PdInF₆ [P1̄], for T = 300 K by r2SCAN => cutoff frequency for 50% of the phonon heat transport 56 cm⁻¹, cutoff frequency for 90% of the phonon heat transport 131 cm⁻¹
Hf₂InC MAX phase [P6₃/mmc] by r2SCAN with spin–orbit coupling (remark: The undoped crystal's own electrons and holes change the coefficient by 10 μV/K or more up to 10²¹ per cm³ at 300 K, up to 10²¹ at 600 K and up to 10²¹ at 900 K, and the second set's often at heavier doping and lower temperature too. Those values hang on the overlap, and on giving electrons and holes the same relaxation time. r2SCAN can close a real gap) => intrinsic a-axis conductivity per unit relaxation time (σ_a/τ) at T = 300 K 480 ×10¹⁸ per Ω m s, intrinsic a-axis conductivity per unit relaxation time (σ_a/τ) at T = 600 K 480 ×10¹⁸ per Ω m s, intrinsic a-axis conductivity per unit relaxation time (σ_a/τ) at T = 900 K 480 ×10¹⁸ per Ω m s, undoped electrical conductivity over relaxation time along the c axis at 300 K 71 ×10¹⁸ per Ω m s, undoped electrical conductivity over relaxation time along the c axis at 600 K 72 ×10¹⁸ per Ω m s, undoped electrical conductivity over relaxation time along the c axis at 900 K 75 ×10¹⁸ per Ω m s
YMgAg [P6̄2m] by r2SCAN => superconducting energy gap 0.040 meV, λ_L 61 nm, ξ 1500 nm, Sommerfeld constant γ including the electron-phonon factor (1 + λ) 8.1 mJ/(K² mol of formula units), N_↑(E_F) + N_↓(E_F) 0.81 per eV per atom, plasma frequency 3.8 eV
omega-Zr by r2SCAN => resistivity ρ_a at T = 300 K 42 μΩ-cm, ρ_c(300 K) 39 μΩ-cm [expt.: Zr (α, hcp, P63/mmc): resistivity = 41 μΩ cm (298 K)]
SD-Li₂PO₂N by r2SCAN => single-crystal elastic constant C44 86.0 GPa, single-crystal elastic constant C55 54.5 GPa, single-crystal elastic constant C66 39.5 GPa
SrCu2S2 [Pnma] by r2SCAN => average energy of the polar longitudinal-optic modes 28 meV
CaPt₃O₆ [Cmmm] by HSE06 with spin–orbit coupling => S_undoped(600 K) 524 uV/K, S_undoped(900 K) 358 uV/K
Zn₂P₂Se₆ [C2/m] by r2SCAN and r2SCAN+rVV10 => ω_LO,max 452 cm⁻¹